Computed values

Within PBE, the (11-20) surface of Cu4Al3 in R-3m (5.4 Å film) is found to have a density of states within about 0.2 eV of the Fermi level of 0.415 states/eV per atom.

CuAg3I4 in #215 was studied in PBE+D3, where its mean electron effective mass equals 0.16 m_e.

Sc2YF9 in #164 was studied in LDA (VWN) (remark: doubtful), where its hole mass (harmonic mean over directions) equals 4.100 m_e.

Within LDA, the (11-20) surface of Ga5P3As2 in R3m (5.9 Å film) is found to have an ionization energy of 5.33 eV.

the hexagonal tungsten mononitride(11-20) surface in #187 (10.0 Å thick film) was studied in PBE, where its surface energy equals 1.68 J/m2.

Within PBEsol, the Ga3In2AlAs6(10-10) surface in #157 (6.1 Å thick film) is found to have an ionization energy of 5.21 eV.

A neutral oxygen-site vacancy (V_O) (site 4 of 8) in Al4ZnMgO8 in #8 (28-atom host supercell, chemical potentials taken from the elemental phases) was studied in MACE-MPA-0 (machine-learned potential), where its formation energy equals 4.73 eV.

A neutral oxygen-site vacancy (V_O) (site 2 of 10) in ScYSiO5 in #5 (simulation box of 32 atoms) was studied in PBEsol, where its computed widest gap near the Fermi level equals 3.336 eV and its computed gap between filled and empty levels equals 1.122 eV.

Within r²SCAN, a neutral sulfur antisite on the selenium site (S_Se) in Sr4Se3S in #221 (simulation box of 32 atoms) is found to have a mean outward shift of the defect site's first shell of neighbours of -0.045 Å and a largest shift of a host atom of 0.046 Å.

Th2SiGe in Pmc21 was studied in r²SCAN, where its lattice constant a equals 4.275 Å, its lattice constant b equals 5.944 Å and its lattice constant c equals 7.917 Å.

Within HSE06, a neutral aluminum antisite on the phosphorus site (Al_P) in aluminum phosphate in #82 (48-atom simulation cell, -1.5% equibiaxial strain parallel to (001)) is found to have a computed widest gap near the Fermi level of 5.146 eV, a computed gap between filled and empty levels of 2.019 eV, a net spin moment of the cell of 2 μB and a largest spin moment on one atom of 0.403 μB. As measured, undoped AlPO4 (phase not stated) has an optical gap of 8.1 eV.

Within r²SCAN, Ga3NaK in #139 is found to have a volume of 25.4 Å³/atom.